First-principles data

According to r²SCAN+rVV10, an inhibitor layer of N,N-dimethylaniline (bound by PhNMe2 → C8H10N* + ½ H2) on bare Cu(111) (1.48 nm² cell) (remark: this method missed its lab check on layers' densities and losses; this layer may not form) has a differential reaction energy per molecule between coverages of 0 and 0.7 nm⁻² of -0.45 eV and a differential reaction energy per molecule between coverages of 0.7 and 1.3 nm⁻² of -0.31 eV.